First-principles data

r2SCAN predicts that Na4LuC3O9F (Cc) has a nearest-neighbour C–O distance of 1.25 Å, a nearest-neighbour Lu–F distance of 2.14 Å, a nearest-neighbour Lu–O distance of 2.21 Å, a nearest-neighbour Na–F distance of 2.25 Å and a nearest-neighbour Na–O distance of 2.25 Å.
r²SCAN+rVV10 gives MgNaKCl4 (P2_1/m) a nearest-neighbour Mg–Cl distance of 2.30 Å, a nearest-neighbour Na–Cl distance of 2.80 Å and a nearest-neighbour K–Cl distance of 3.01 Å.
r2SCAN gives La3MoC3 (Cmcm) a nearest-neighbour Mo–C distance of 1.96 Å and a nearest-neighbour La–C distance of 2.63 Å.
r²SCAN+U predicts that CoP4O12 (P-1) has a nearest-neighbour P–O distance of 1.49 Å and a nearest-neighbour Co–O distance of 1.92 Å.
r2SCAN gives Sn3Au4Ba2Sb (P-4m2) a nearest-neighbour Au–Sn distance of 2.74 Å, a nearest-neighbour Au–Sb distance of 2.84 Å and a nearest-neighbour Ba–Au distance of 3.64 Å.
r2SCAN predicts that ZnYSi (P6_3/mmc) has a nearest-neighbour Zn–Si distance of 2.38 Å, a nearest-neighbour Y–Zn distance of 3.03 Å and a nearest-neighbour Y–Si distance of 3.06 Å.
r²SCAN+rVV10 predicts that C13H13ClN2OS (P-1) has a nearest-neighbour C–Cl distance of 1.73 Å.
r2SCAN predicts that PdIrLa3 (P-1) has a nearest-neighbour La–Ir distance of 2.75 Å and a Pd–Pd nearest-neighbor distance of 2.88 Å.
r2SCAN gives Ca2SnN2 (Cmce) a nearest-neighbour Sn–N distance of 2.06 Å and a nearest-neighbour Ca–N distance of 2.41 Å.
r2SCAN predicts that RuFeP (P4/nmm) has a nearest-neighbour Ru–P distance of 2.26 Å and a nearest-neighbour Fe–P distance of 2.40 Å.
r²SCAN+U predicts that Mn12O7F17 (P1) has a nearest-neighbour Mn–O distance of 1.87 Å and a nearest-neighbour Mn–F distance of 1.95 Å.
r2SCAN predicts that V8Nb3Ti (P3m1) has a V–V nearest-neighbor distance of 2.49 Å, a nearest-neighbour Nb–V distance of 2.88 Å and a nearest-neighbour Ti–V distance of 2.90 Å.
r2SCAN gives TaNb6Ir (Cmmm) a nearest-neighbour Nb–Ir distance of 2.81 Å, a Nb–Nb nearest-neighbor distance of 2.82 Å and a nearest-neighbour Ta–Nb distance of 2.82 Å.
r²SCAN+rVV10 predicts that ZnLiRbPo2 (I-4m2) has a nearest-neighbour Li–Po distance of 2.81 Å, a nearest-neighbour Zn–Po distance of 2.81 Å and a nearest-neighbour Rb–Po distance of 3.85 Å.
r²SCAN+rVV10 predicts that Np2Ac5S12 (C2/m) has a nearest-neighbour Np–S distance of 2.60 Å and a nearest-neighbour Ac–S distance of 2.95 Å.
r²SCAN+rVV10 gives PdRbPS4 (I4/mcm) a nearest-neighbour P–S distance of 2.05 Å, a nearest-neighbour Pd–S distance of 2.33 Å and a nearest-neighbour Rb–S distance of 3.41 Å.
r²SCAN+U gives FeSc2VO6 (P1) a nearest-neighbour V–O distance of 1.80 Å, a nearest-neighbour Fe–O distance of 2.00 Å and a nearest-neighbour Sc–O distance of 2.03 Å.
r²SCAN+rVV10 predicts that HgRb2Cs2P2 (R-3m) has a nearest-neighbour Hg–P distance of 2.39 Å, a nearest-neighbour Rb–P distance of 3.30 Å and a nearest-neighbour Cs–P distance of 3.65 Å.
r²SCAN+rVV10 gives CoNi5Se12 (C2/m) a nearest-neighbour Co–Se distance of 2.36 Å and a nearest-neighbour Ni–Se distance of 2.37 Å.
r²SCAN+rVV10 predicts that IrSe2F (P3m1) has a nearest-neighbour Se–F distance of 1.80 Å and a nearest-neighbour Ir–Se distance of 2.40 Å.
r²SCAN+U+rVV10 gives NaCoBr3 (Ama2) a nearest-neighbour Co–Br distance of 2.37 Å and a nearest-neighbour Na–Br distance of 2.87 Å.
r²SCAN+U gives PuCrCsCl6 (C2) a nearest-neighbour Cr–Cl distance of 2.40 Å, a nearest-neighbour Pu–Cl distance of 2.68 Å and a nearest-neighbour Cs–Cl distance of 3.49 Å.
r2SCAN predicts that WNb3 (Fm-3m) has a Nb–Nb nearest-neighbor distance of 2.82 Å and a nearest-neighbour Nb–W distance of 2.82 Å.
r²SCAN+rVV10 gives TaRbSiS5 (P-1) a nearest-neighbour Si–S distance of 2.10 Å, a nearest-neighbour Ta–S distance of 2.31 Å and a nearest-neighbour Rb–S distance of 3.38 Å.